Task: estimate the transition-state theory on ωB97M-V//r²SCAN+rVV10 result for the reaction [C2H3O2]* + Ti(NMe2)4 → NMe2* + [C2H3O2]Ti(NMe2)3 (Ti(NMe2)4 = tetrakis(dimethylamido)titanium) at a full inhibitor layer of acetic acid (bound by AcOH + NH2* → C2H3O2* + NH3; 4.3 per nm²), less one molecule per cell, on amorphous Si3N4 with 4.3 NH2 and 4.3 NH per nm² (1.16 nm² cell, gas at 10 Pa) (remark: not checked against measurements; its edge-sharing tetrahedra may be unusually reactive; one patch of a glass that a learned potential made; the slab has a lower form; with estimated vibrations).
Answer: log10 of the first-order rate constant for reaction of the adsorbed species, in s⁻¹, at 250 °C -15.2

Q: What does DFT (r2SCAN) give for an O atom (bonded to 2 Ga and 1 Zn; to 3 Ga and 1 Zn without the defect; 3.03 Å from the defect) at an O vacancy holding one H (charge +1; as H on metal; the missing O was bonded to 2 In and 1 Ga; nearest metals Ga at 1.9 Å, In at 2.0 Å, In at 2.4 Å, Ga at 3.3 Å and Zn at 3.4 Å) in amorphous InGaZnO4 (cooled at 3 K/ps) (remark: not checked against measurements; a learned potential made the glass; without the cell's charged background, about 0.2 eV higher per unit of positive charge; with the core hole its sign may differ)?
A: The initial-state chemical shift of the O 1s binding energy from its mean in the defect-free film is 0.61 eV and the change in the atom's initial-state O 1s binding energy on introducing the defect is 0.05 eV.

Task: estimate the optB88-vdW//rev-vdW-DF2 result for MoHCp adsorbed on Mo(110) (remark: the same calculation in rev-vdW-DF2 missed its lab check).
Answer: reaction energy of formation from solid molybdenum, gaseous CH4 and gaseous H2 3.98 eV

Q: What does r²SCAN+rVV10 give for the reaction Mo(CO)6 → Mo(CO)5* + CO on OH-covered Cu2O(100) (5.6 bridging OH per nm²), a model for native Cu oxide (1.43 nm² cell) (remark: not checked against measurements)?
A: The ΔE_rxn (separated reactants → adsorbed products) is -0.34 eV, the energy of the separated products relative to the separated reactants is 0.19 eV and the E_des of the gaseous product is 0.52 eV.

Task: estimate the r²SCAN+rVV10 result for Y,Ta-codoped polar orthorhombic HfO2 (Pca2₁) with 6.25% Y and 6.25% Ta on the cation sites (stress-free, one quasi-random Hf28Y2Ta2O64 cell, uniform polarization reversal through the tetragonal structure) (remark: not checked against measurements).
Answer: activation barrier for ferroelectric switching 69.5 meV per formula unit, energy difference between the reversed and initial states at fixed dopant positions -3.5 meV per formula unit and half the switched polarization along c 53.5 μC/cm²

Q: What does r²SCAN+rVV10//rev-vdW-DF2 give for decomposition of adsorbed CHNH2 to adsorbed NH2 and adsorbed CH on the Ru(10-11) surface (remark: not checked against measurements)?
A: The reaction energy for separately adsorbed reactants and products is -1.41 eV.

Task: estimate the r²SCAN + Landauer transport result for the CsCl-type RuAl Σ9 (221)[1-10] symmetric tilt grain boundary with interstitial N (1.25 solute atoms per nm²) (remark: this method missed its lab check on pure metals' clean boundaries; may not be converged).
Answer: additional specific resistance due to the solute 0.133 fΩ m², area-specific resistance 0.983 fΩ m², average probability of electron reflection 57.5 % and specific Landauer conductance (per unit area) 0.5854 ×10¹⁵ S/m²

Q: What does ωB97M-V//ωB97X-D3(BJ) give for the reaction TeBr⁺(g) → Te⁺(g) + Br(g) (remark: not checked against measurements)?
A: The 0 K dissociation energy is 2.42 eV.

Q: What does DFT (PBEsol) give for the band of the Hf-F stretch of F bonded to three Hf (mixed with the skeletal bend at Hf bonded to five F and four O; skeletal bend at Hf bonded to four F and three O; 5 modes per cell) on fluorinated monoclinic HfO2(-111), with 18.3 F per nm² (1.3 nm² cell) (remark: not checked against measurements; less sure, as it couples to atoms that were held)?
A: The absolute IR intensity A per cell (E-field perpendicular to the surface) is 8.5 km/mol.

Q: What does DFT (PBEsol) give for the band of the bend of OH bonded to Hf and Si (one mode per cell) at the reacting site after the step Hf-O-H* + ZrCl4 → Hf-O-ZrCl3* + HCl (earlier: HfCl4 binds at O-H and loses Cl as HCl, then H2O replaces the grafted group's Cl with OH, releasing HCl (three times)) on low-cristobalite SiO2(101) (single-silanol coverage: 4.9 nm⁻²) (1.6 nm² cell) (remark: such values missed their lab check in r2SCAN+rVV10; the product may have lower forms)?
A: The harm. freq. is 1058 1/cm.

Task: estimate the LC-ωPBE result for a near-interface trivalent carbon defect (C in place of a top-layer Si, bound to three C) in model 4 of the polar-face SiO2/4H-SiC stack (0.9 Å into the 4H-SiC from interface 1, the Si face, (0001), of 4H-SiC against SiO2, total charge 0, reaction: C• + H2 → C-H + H) (remark: one path at one site in one model; the same calculation in HSE06 missed its lab check).
Answer: E_a (forward) 0.60 eV, reverse barrier 0.33 eV and ΔE_rxn 0.27 eV

Q: What does DFT (PBEsol) give for polar orthorhombic (Pca21) HfO2 with In on 18.8% of the cation sites and compensating vacancies on 4.69% of the O sites (stress-free, one quasi-random Hf26In6O61 cell) (remark: not checked against measurements)?
A: The unit-cell edge length a is 5.202 Å, the lattice constant b is 5.061 Å and the cell parameter c is 5.091 Å.

Q: What does r²SCAN+rVV10 give for the reaction Si-O + NH3 → Si-NH2 + H-O of one molecule with one Si-O bond in Si4O5N2 glass (at one 1.61 Å bond picked as typical, with the attacked Si bonded to 3 O and 1 N, and the leaving O to 2 Si at an angle of 149° to the bond, with the molecule beside it, before it reacts) (remark: a learned potential made the glass)?
A: The Si–O distance (attacked atom to leaving atom) is 1.61 Å, the distance between the attacked Si and the N of the molecule is 3.26 Å, the d(N_molecule–H_transferred) is 1.02 Å and the leaving O–transferred H separation is 3.13 Å.

As measured, NiSi (Pnma) has a work function of 4.84 eV (approximate value).
Task: estimate the RPBE//rev-vdW-DF2 result for the (201) surface of NiSi [Pnma] (outer planes as cut: Si/Si/Ni/Si at depths of 0.0/0.3/0.6/0.8 Å, axes: 5.2 × 3.4 × 5.6 Å) (remark: not checked against measurements).
Answer: work function φ 4.7 eV

Task: estimate the hybrid DFT (HSE06) result for polar orthorhombic (Pca21) HfO2 with Al on 12.5% of the cation sites and compensating vacancies on 3.12% of the O sites, with the dopants clustered on neighbouring sites (stress-free, Hf28Al4O62 cell) (remark: not checked against measurements).
Answer: calculated band-gap energy (counting any defect levels) 5.6 eV

Q: What does hybrid DFT (HSE06) give for a stack of monoclinic HfO2(010) between Mo(110) electrodes (interface 1) (remark: one small model of the interface; this method failed its lab check)?
A: The electron injection barrier from the gate Fermi level into the oxide conduction band is 1.49 eV.